Computed values

Q: What does r2SCAN give for Zr4GaC3 (P63/mmc)?
A: The elastic shear modulus is 125 GPa and the E is 301 GPa.

Task: estimate the r2SCAN result for hexagonal Mg14AlBi (P-6m2).
Answer: elastic shear modulus 19 GPa and E 49 GPa

Task: estimate the r2SCAN+rVV10 result for cubic Hg3CdTe4 (P-43m).
Answer: elastic shear modulus 13 GPa and E 36 GPa

Q: What does r2SCAN give for monoclinic Rb2InGe4As7 (Cm)?
A: The elastic shear modulus is 15 GPa and the E is 36 GPa.

Task: estimate the r2SCAN result for rhombohedral HfTiC2 (R-3m).
Answer: elastic shear modulus 189 GPa and E 453 GPa

Q: What does r2SCAN give for monoclinic Ca4Ni3C4N (C2/m)?
A: The elastic shear modulus is 37 GPa and the E is 98 GPa.

Task: estimate the LDA result for cubic Ti4CN3 (Pm-3m).
Answer: elastic shear modulus 220 GPa and E 535 GPa

Q: What does r2SCAN give for C15 NdIr2?
A: The elastic shear modulus is 81 GPa and the E is 215 GPa.

Task: estimate the r2SCAN result for tetragonal BaCrN2 (P4/nmm).
Answer: elastic shear modulus 44 GPa and E 118 GPa

Task: estimate the r2SCAN result for Sb8Se3 (R-3m).
Answer: elastic shear modulus 18 GPa and E 46 GPa

Task: estimate the r2SCAN result for ZrNbO4F (Cc).
Answer: elastic shear modulus 51 GPa and E 129 GPa

Task: estimate the r2SCAN result for monoclinic CoIr2Te6 (C2/m).
Answer: elastic shear modulus 21 GPa and E 55 GPa

Q: What does r2SCAN give for Ga16MoSi15O48 (P312)?
A: The elastic shear modulus is 72 GPa and the E is 187 GPa.

Task: estimate the r2SCAN result for cubic ScCo3 (Pm-3m).
Answer: elastic shear modulus 34 GPa and E 95 GPa

Q: What does r2SCAN give for Nd4GeSe3 (I4/mmm)?
A: The elastic shear modulus is 45 GPa and the E is 111 GPa.

Q: What does r2SCAN give for HfAu9 (C2/m)?
A: The elastic shear modulus is 29 GPa and the E is 82 GPa.